DFT results

When the reaction Ru(C6H6)(tmm)* → Ru(CH2C(CH)CH2)(C6H6)* + H* on Ru(0001) precovered with 12.6 O per nm² (1.59 nm² cell, tmm: trimethylenemethane) is calculated with RPBE//rev-vdW-DF2 (remark: the barrier may be too low, as DFT didn't follow the whole path; it binds differently on the clean surface; the clean surface's cell may differ in width; the top lies below the separated reactants or products), the coverage-induced shift of the transition-state energy from its clean-surface value, both relative to the gas phase is 1.62 eV.